Calculated properties

Y3RhIr2Al2Sn (Amm2) was studied in r²SCAN, where its volume equals 19.7 Å³ per atom.
Hf4FeCo2 (R-3m) was studied in r²SCAN, where its volume equals 17.2 Å³ per atom.